Calculated properties

At the DFT-PBEsol level, the band of the Hf-O stretch of O bonded to Hf and Si (mixed with the symmetric Si-Cl stretch of Cl bonded to Si; skeletal bend at Si bonded to three Cl and O; one mode per cell) at the reacting site after the step Hf-O-H* + SiCl4 → Hf-O-SiCl3* + HCl (earlier: HfCl4 binds at O-H and loses Cl as HCl, then H2O replaces the grafted group's Cl with OH, releasing HCl (three times)) on α-cristobalite SiO2(101) with 4.9 single silanols per nm² (1.6 nm² cell) (remark: another conformer than in r2SCAN+rVV10; the product may have lower forms) shows a mean bond length ⟨r⟩ of the stretching bonds of 1.953 angstrom.